Computed values

## Sn2Ba6N (space group P2_1/c)
r2SCAN meta-GGA results
energy above hull (E_hull): 0.0 meV per atom
cohesive energy E_c: 3.35 eV atom⁻¹
heat of formation with spin-orbit effects included: -0.737 eV atom⁻¹

## GdNa3F7 (space group P1)
r2SCAN meta-GGA results
energy above hull (E_hull): 74 meV per atom
cohesive energy E_c: 4.38 eV atom⁻¹
crystallographic density D_x: 3.87 g/cm³

## Sr8AsN4 (space group F-43m)
r2SCAN+rVV10 results
energy above hull (E_hull): 108 meV per atom
cohesive energy E_c: 3.69 eV atom⁻¹
crystallographic density D_x: 3.83 g/cm³

## InZnZr (space group C2/m)
r2SCAN meta-GGA results
energy above hull (E_hull): 41 meV per atom